First-principles data

Compound  Space group  System  Method  Remark  Result
AgSrSi  P63/mmc, #194  gallium-on-silicon substitution (GaSi), 1-in-8 replacement  r2SCAN+D3(BJ)-ATM  -  density of electronic states g(E) within roughly 0.4 eV on either side of the Fermi level 0.677 states/eV per atom
Ta3Nb5W6  Amm2  -  WC  -  density of electronic states g(E) within roughly 0.4 eV on either side of the Fermi level 0.826 states/eV per atom
VLaOSe2  C2/m, #12  manganese-on-vanadium substitution (Mn_V) (12-fold site), 1-in-6 replacement  DFT-r2SCAN  -  density of electronic states g(E) within roughly 0.4 eV on either side of the Fermi level 0.251 states/eV per atom; spin polarisation of the electronic states near the Fermi level 88.18 %; total magnetization of the cell 14.13 μ_B; maximum local spin moment 3.658 μ_B
Au8MgIn15  F-43m  -  optB88-vdW  doubtful  density of electronic states g(E) within roughly 0.4 eV on either side of the Fermi level 0.324 states/eV per atom
Sn3Ni12Sb  P4/mmm, #123  -  AM05  -  density of electronic states g(E) within roughly 0.4 eV on either side of the Fermi level 0.623 states/eV per atom
AlCuLu  P31m, #157  neutral aluminum-on-lutetium antisite defect (AlLu), 27-site supercell  HSEsol  -  density of electronic states g(E) within roughly 0.4 eV on either side of the Fermi level 0.389 states/eV per atom
ZrHf2SeTe5  P3m1, #156  yttrium-on-hafnium substitution (YHf) (next to 3 Se and 3 Te), with 25% yttrium  HSE06+D3(BJ)  -  density of electronic states g(E) within roughly 0.4 eV on either side of the Fermi level 0.209 states/eV per atom
In2Cu3Pd4  C2/m, #12  -  DFT-r2SCAN  -  density of electronic states g(E) within roughly 0.4 eV on either side of the Fermi level 0.343 states/eV per atom; shear modulus (VRH average) 31.91 GPa; E_VRH 89.41 GPa; polycrystalline Poisson's ratio ν (Hill average) 0.401; vL (polycrystal) 4.296 km s⁻¹; polycrystalline transverse sound velocity 1.746 km s⁻¹
MoNb2Ta2P5  P-6m2, #187  -  r2SCAN+SOC  -  density of electronic states g(E) within roughly 0.4 eV on either side of the Fermi level 0.287 states/eV per atom
Al3Ru8Ti5  P2/m, #10  neutral ruthenium-on-titanium antisite defect (RuTi) (next to 1 Al, 8 Ru and 5 Ti), 32-site supercell  DFT-PBEsol  -  density of electronic states g(E) within roughly 0.4 eV on either side of the Fermi level 0.525 states/eV per atom
theta-tantalum(III) nitride  -  boron-on-nitrogen substitution (BN), 1-in-18 replacement  r2SCAN+SOC  -  density of electronic states g(E) within roughly 0.4 eV on either side of the Fermi level 0.274 states/eV per atom
Nb2TaZr3N6  P3m1, #156  -  DFT-PBEsol  -  density of electronic states g(E) within roughly 0.4 eV on either side of the Fermi level 0.328 states/eV per atom
α-Pd3Nb  -  zirconium-on-palladium substitution (ZrPd) (site 1 of 2), 1-in-27 replacement  r2SCAN-L  -  density of electronic states g(E) within roughly 0.4 eV on either side of the Fermi level 0.571 states/eV per atom
Ir3Co  Pmmm  -  WC  -  density of electronic states g(E) within roughly 0.4 eV on either side of the Fermi level 1.128 states/eV per atom; spin polarisation of the electronic states near the Fermi level -5.93 %; maximum local spin moment 1.137 μ_B
ordered Ba0.5Ca0.5GaSi  P63/mmc, #194  neutral silicon-on-gallium antisite defect (SiGa), 36-site supercell  DFT-HSE06  -  density of electronic states g(E) within roughly 0.4 eV on either side of the Fermi level 0.307 states/eV per atom
AlPt2  Pnma, #62  -  mBEEF  -  density of electronic states g(E) within roughly 0.4 eV on either side of the Fermi level 0.361 states/eV per atom
CoNi2Sb  P4/mmm  -  r2SCAN+SOC  -  density of electronic states g(E) within roughly 0.4 eV on either side of the Fermi level 0.837 states/eV per atom
ZrTi6N7  I4/mmm  C substituting for N (site 1 of 4), 7.14% C  optB88-vdW  -  density of electronic states g(E) within roughly 0.4 eV on either side of the Fermi level 0.417 states/eV per atom
SnPd7P2Te2  I4/mmm, #139  -  HSEsol  -  density of electronic states g(E) within roughly 0.4 eV on either side of the Fermi level 0.285 states/eV per atom
CrV3  P4/mmm, #123  -  HISS  -  density of electronic states g(E) within roughly 0.4 eV on either side of the Fermi level 0.850 states/eV per atom
NiIrBaSi2  I-4m2, #119  ruthenium-on-iridium substitution (RuIr), 1-in-5 replacement  BEEF-vdW  -  density of electronic states g(E) within roughly 0.4 eV on either side of the Fermi level 0.504 states/eV per atom
ordered Mg0.5Zn0.5La2  P4/mmm, #123  tin-on-magnesium substitution (SnMg), 1-in-4 replacement  BLYP  -  density of electronic states g(E) within roughly 0.4 eV on either side of the Fermi level 1.338 states/eV per atom
Zn3Zr3N  Fd-3m, #227  aluminum-on-zinc substitution (AlZn) (12-fold site), 1-in-12 replacement  r2SCAN+rVV10  -  density of electronic states g(E) within roughly 0.4 eV on either side of the Fermi level 0.588 states/eV per atom
Sc2FeAu  P4/mmm  -  WC  -  density of electronic states g(E) within roughly 0.4 eV on either side of the Fermi level 0.654 states/eV per atom